Computed values

We ran r2SCAN on r2SCAN+rVV10 geometries on an F atom (in C5HF6O2; bonded to C, and to Hf of the surface) of reacted hexafluoroacetylacetone (enol) (split into C5HF6O2 (on Hf) and H (on O)) on fluorinated monoclinic HfO2(001) surface with 7.6 bridging F atoms per nm² (coverage 0.95 per nm²) (remark: one of several forms of this termination; the surface is metastable, as it has a lower form; other products may be lower) and found that its Bader atomic charge q(F) in the electronic ground state is -0.67 e, its Bader charge of F with the core hole (hole charge included) is 0.04 e and its core-hole-induced increase in the adsorbate's Bader electron count (overestimates CT) is 0.09.
We ran LC-ωPBE-D3(BJ)/SMD//B3LYP-D4 on the acid hydrolysis of the Si–Si bond in the silicon cluster model SiH(SiH3)F-SiH3 by H3O⁺ in aqueous solution (3 further explicit waters, etchant at 1 mol/L, associative path) (remark: this method missed its lab check; probably too high, as the hydronium must stay beside the bond) and found that its overall free-energy barrier ΔG‡ (25 °C, largest climb from the reactants or any earlier minimum) is 167.7 kJ mol⁻¹ and its lg(k/s⁻¹) per bond from Eyring theory at 25 °C and c(etchant) = 1 mol/L is -16.6.
We ran PBEsol on HSE06 geometries on the In–Se complex (In_Si–Se_Si) in diamond cubic Si (charge 0, spin 1/2, about C3v symmetry, nucleus: Si with 4 Si at 2.35 to 2.36 Å, 5.82 Å from the atom with the most spin, mean of 3 alike) (remark: probably depends on the cell's size; the isotropic part lacks core polarization) and found that its A_iso(²⁹Si) is -19.0 MHz and its anisotropic part b of the silicon-29 hyperfine interaction (where A∥ = a + 2b) is -0.28 MHz.
We ran r2SCAN on W substituting for Ru at the Σ3 (111)[1-10] symmetric tilt grain boundary in CsCl-type RuAl (1.62 solute atoms per nm²) (remark: not checked against measurements) and found that its E_seg (best site, relative to the matching site in bulk RuAl, negative if bound) is -0.80 eV.
When the C–vacancy complex (C_O–v_O) in monoclinic Ga2O3 (on the O site with 3 Ga neighbours at a mean 1.91 Å and the O site with 4 Ga neighbours at a mean 2.01 Å, net spin 1 μB at charge +1 and 0 μB at charge 0, in a metastable form at charge +1) is calculated with r2SCAN (remark: one charge is never the lowest (negative U); such barriers missed their lab check, and real ones can be far lower), the classical e⁻ capture barrier (CCD curve crossing, q_initial = +1) is 0.01 eV and the Marcus barrier height for electron trapping at the defect with charge +1 is 0.02 eV.
We ran r2SCAN on an O atom (bonded to 2 Ga and 1 Zn; to 2 Ga and 2 Zn without the defect; 3.46 Å from the defect) at interstitial H (charge -1; as H on metal; nearest metals Ga at 1.5 Å, Ga at 3.3 Å, Zn at 3.3 Å, Ga at 3.3 Å and Ga at 3.4 Å) in a-GaZnO (Ga:Zn = 2:1) (remark: not checked against measurements; a learned potential made the glass; usually not the lowest form at this charge; includes a lasting rearrangement of the glass; without the cell's charged background, about 0.2 eV higher per unit of positive charge; with the core hole its sign may differ) and found that its initial-state contribution to the O 1s binding energy shift from the average over O atoms in the defect-free film is 0.03 eV and its initial-state oxygen 1s core-electron binding energy minus that of the same atom without the defect is -0.30 eV.
We ran HSE06 on Mg on Si's site next to P on C's site in 4H-SiC (P63mc) (4H polytype, charge +2, spin 3/2, on the quasi-cubic site of C and the quasi-cubic site of Si, about C3v symmetry, nucleus: C with 4 Si at 1.87 to 1.90 Å, 2.85 Å from the atom with the most spin, mean of 6 alike) and found that its ¹³C isotropic hyperfine parameter a_iso is 4.12 MHz, its dipolar ¹³C hyperfine coupling constant T (A∥ = a_iso + 2T) is 2.36 MHz, its Voronoi atomic spin population ρ is 0.063 electrons, its PAW-sphere s spin population of the atom is 0.003 electrons and its local p-channel spin population (PAW-sphere projection) is 0.038 electrons.
When the band of the rock of CH3 bonded to N (mixed with the rock of CH3 bonded to C; rock of CH2 bonded to C and N; the higher in wavenumber of 2 such; one mode per cell) at the reacting site after the step (O)2Hf(NEtMe)2* + H2O → (O)2Hf(NEtMe)(OH)* + HNEtMe (earlier: Hf(NEtMe)4 binds at O-H and loses NEtMe as HNEtMe, then the grafted group loses NEtMe as HNEtMe to another O-H) on a-SiO2 surface at a coverage of 4.1 OH/nm² (1.5 nm² cell) is calculated with rev-vdW-DF2 (remark: such values missed their lab check in r2SCAN+rVV10; one small patch, and a learned potential made the glass; the product may have lower forms), the harmonic wavenumber is 1199 1/cm.
We ran LAK on r2SCAN geometries on InN (P63mc) with C on 2.78% of the In sites (8.9×10²⁰ cm⁻³) (periodic array of neutral dopants, at the undoped r2SCAN lattice, site symmetry m, no spin-orbit coupling) (remark: not checked against measurements) and found that its number of conduction-band electrons per donor is 1.
When a surface Si atom (bonded to 3 N, and to C of the adsorbate; 0.3 Å below the adsorbate-free surface's top heavy atom) beside reacted Pt(MeCp)Me3 (split into C9H15Pt (on N and Si) and H (on N)) on bare β-Si3N4 (0001) surface (coverage 0.67 per nm²) is calculated with PBEsol ΔSCF on r2SCAN+rVV10 geometries (remark: its lab check passed, but had no case like this; the surface is metastable, as it has a lower form; other products may be lower), the Si 2p3/2 BE (vs. E_vac of the adsorbate-free surface, one-point calibration to experiment) is 106.34 eV and the ΔEB(Si 2p3/2) relative to the substrate line is -0.38 eV.
We ran harmonic transition-state theory on RPBE//rev-vdW-DF2 on the elementary step *Si(CH3)3(OC(CH3)(CHC(CH3)(O))) → *Si(CH3)2(OC(CH3)(CHC(CH3)(O))) + *CH3 over Cu(111) (remark: the reactant is unbound in this method, so this means little) and found that its log10 of the forward rate constant in s⁻¹ at 200 °C is -12.6, its log10 of the forward rate constant in s⁻¹ at 300 °C is -8.3 and its log10 of the forward rate constant in s⁻¹ at 400 °C is -5.3.
When the aqueous cleavage of the Si-N bond of Si(CH3)(NH2)2-NHSiH3 (a cluster model of SiCN) by H2PO4⁻ (3 further explicit waters, etchant at 1 mol/L, associative path) is calculated with B3LYP-D4/C-PCM (remark: this method missed its lab check; probably overstates the barrier, as another protonated group would leave first; ωB97M-V's Si-N barriers are far below those from measured etch rates), the Gibbs free energy increase at 25 °C between the two points that define the ωB97M-V barrier is 30.4 kJ mol⁻¹.
We ran r2SCAN molecular dynamics on the recoil ejection of GeF from the surface of initially bare Ge(100), with buckled dimers (p(2×2)), then modified (added F: 12.5 per nm²) (kick along the outward normal to the group GeF as a whole, which has 2 Ge-Ge and 2 Ge-F bonds to the surface and whose Ge lies 1.73 Å below the highest atom, 1.28 nm² cell at 0 K, one trajectory after a recoil of 5.754 eV) and found that its largest force drawing GeF back toward the surface is 3.32 eV/Å, its GeF displacement along the outward normal at peak force is 0.61 Å, its emission angle θ with respect to the surface normal as the GeF comes clear is 0 °, its lateral kinetic energy of GeF as it clears the surface is 0.00 eV, its internal kinetic energy of GeF at the moment of escape is 0.00 eV and its substrate kinetic energy as GeF escapes from the surface is 0.67 eV.
When a Ta-for-Ga substitution in wurtzite GaN (charge +1, spin 1/2, about Cs symmetry, nucleus: Ta with 4 N at 1.98 to 2.05 Å, part of the defect and with the most spin) is calculated with r2SCAN on HSE06 geometries (remark: transition-metal guests' couplings missed their lab check; the orbital term is left out, and may be large; the isotropic part lacks core polarization; in a test radical the isotropic part was over 25% off the all-electron value), the ¹⁸¹Ta anisotropic hyperfine parameter b (A∥ = a + 2b) is 45.7 MHz.
We ran DD-r2SCAN + one-dimensional multiphonon theory with HSE06 coupling on a Sb-for-N substitution in wurtzite AlN (net spin 3 μB at charge +3 and 2 μB at charge +2) (remark: the spin is unsure; other routes probably dominate; the repulsion is overstated; such values missed their lab check badly, and real capture can be far faster) and found that its hole capture cross-section σp at 300 K via direct multiphonon emission, defect charge q = +2 before capture is 1.1e-23 cm².
We ran RPBE//rev-vdW-DF2 on the reaction SiH3Cl* → SiH3* + Cl* on Ru/Si-terminated CsCl-type RuSi(110) precovered with 13.4 O per nm² (0.97 nm² cell) (remark: the layer has a lower arrangement that the search missed; the barrier may be too high, as the path starts above the reactants' lowest state; the surface itself rearranges; counts from the reactant's rearranged layer; the top may be too high, as its layer is in a higher form than the reactant's; may include a further rebuilding of the surface) and found that its transition-state energy relative to the gas-phase reactant is 3.25 eV.
When Ag diffusion along the Σ11 (113)[1-10] symmetric tilt grain boundary in fcc Rh is calculated with r2SCAN (remark: this method missed its lab check), the migration barrier of the Ag_Rh–V_Rh complex in the [1-10] direction is 1.28 eV and the migration barrier of the Ag_Rh–V_Rh complex in the [33-2] direction is 2.06 eV.
We ran LAK ΔSCF on r2SCAN geometries on an O atom (of a hydroxyl; neighbours Ga at 1.89 Å (which has 4 O), Zn at 2.10 Å (5 O), Zn at 2.21 Å (4 O); H at 0.977 Å; 0.98 Å from the defect) at interstitial H (charge +1; as a hydroxyl; nearest metals Zn at 2.3 Å, Ga at 2.5 Å, Ga at 2.6 Å, Zn at 2.7 Å and Ga at 3.1 Å) in amorphous indium gallium zinc oxide with an atomic ratio of In:Ga:Zn = 1:3:6 (remark: a learned potential made the glass; without the cell's charged background, about 0.2 eV higher per unit of positive charge) and found that its XPS chemical shift ΔEb of the O 1s level relative to its mean in the defect-free film is 2.34 eV.
When the N–N complex (N_O–N_O) in m-ZrO2 (charge +2, spin 1, on the O site with 3 Zr at a mean 2.09 Å and the O site with 3 Zr at a mean 2.09 Å, about C1 symmetry, nucleus: O with 3 Zr at 2.07 to 2.12 Å, 2.67 Å from the atom with the most spin) is calculated with PBEsol on HSE06 geometries (remark: the ground state is unsure), the isotropic hyperfine interaction with the oxygen-17 nucleus is -3.72 MHz, the ¹⁷O anisotropic HFCC A_aniso (A∥ = A_iso + 2A_aniso) is -2.30 MHz, the e²qQ/h for ¹⁷O is -0.73 MHz and the Voronoi atomic spin population ρ is 0.029 electrons.
We ran r2SCAN+rVV10 on cation-codoped polar orthorhombic HfO2 containing Sr (3.12% of cation sites) and Nb (6.25% of cation sites) (stress-free, one quasi-random Hf29Nb2SrO64 cell) (remark: not checked against measurements) and found that its a lattice parameter is 5.242 Å, its b-axis lattice parameter is 5.026 Å and its unit-cell dimension along the c axis is 5.055 Å.
We ran HSE06 on H_i near the a-ZrO2/a-Al2O3 interface (0.3 Å into the amorphous Al2O3 from interface 2, bonded to 1 O at charge +1, bonded to 2 Zr at charge -1) (remark: one site in one model; a metastable level; the H stays a proton, with its electrons on the stack's own atoms; this method missed its lab check) and found that its ε(0/-1) − E_VBM, a-ZrO2 is 2.42 eV, its trap depth below the conduction band of amorphous ZrO2, 0/-1 transition is 2.64 eV, its ε(0/-1) − E_VBM, a-Al2O3 is 2.03 eV and its trap depth below the conduction band of amorphous Al2O3, 0/-1 transition is 3.41 eV.
When the bond-breaking step CH3CH2I* → CH2CH2I* + hydrogen adatom on molybdenum (110) with a preadsorbed CH2CHCHCH2 density of 1.8 nm⁻² (1.12 nm² cell) is calculated with RPBE//rev-vdW-DF2 (remark: the layer has a lower arrangement that the search missed; any barrier to entering the layer is left out; the saddle is mainly another motion than the bond's breaking; further bonds break past the saddle), the transition-state energy relative to the gas-phase reactant is -0.04 eV.
We ran rev-vdW-DF2 on an ordered monolayer of the carboxylic acid C12H24O3 (R-COOH → RCOO* + ½ H2, R = 11-hydroxyundecyl) on clean NiAl(110) (4.33 molecules per nm², 1 per cell) and found that its number of gauche torsions along the tails, Ng is 0 per cell, its mean number of adsorbate–substrate bonds is 2 per molecule and its average O–Al bond length (molecule–surface) is 1.90 Å.
We ran harmonic transition-state theory on r2SCAN+rVV10//rev-vdW-DF2 on the surface reaction NH3_ads → NH2_ads + H_ads on Ti5Si3(0001), Si/Ti termination (remark: the same calculation in rev-vdW-DF2 missed its lab check on barriers; run without spin, with rev-vdW-DF2's change with spin added; the program warned about an electronic state) and found that its log10 of the forward rate constant in s⁻¹ at 200 °C is 6.6, its log10 of the forward rate constant in s⁻¹ at 300 °C is 7.6, its log10 of the forward rate constant in s⁻¹ at 400 °C is 8.3, its log10 of the backward rate constant in site⁻¹ s⁻¹ at 300 °C and unit coverages is -8.4 and its log10 of the probability of reaction per surface impingement from the gas at 300 °C is 0.0.